First-principles data

## F$_4$IrO (space group I4/m)
r2SCAN results
volume: 13.4 Å³/atom

## GePd$_2$V (space group P6$_3$/mmc)
r2SCAN results
volume: 15.9 Å³/atom

## Ca$_2$S$_4$Sn (space group I$\bar{4}$)
r2SCAN+rVV10 results
volume: 30.1 Å³/atom

## GeN (space group P-1)
r2SCAN results
volume: 13.6 Å³/atom